First-principles data

clean W(110) surface, surface W atom (bonded to H and 10 W, and to 2 C of the adsorbate; 0.1 Å above the adsorbate-free surface's top heavy atom; one of 2 alike) beside reacted AlEt3 (split into C2H5Al (on W) and 2 × C2H5 (on W)), surface coverage 0.88 nm⁻²; r2SCAN on r2SCAN+rVV10 geometries (remark: other products may be lower); ground-state Bader charge of W: 0.20 e; Bader charge of W with the core hole (hole charge included): -0.37 e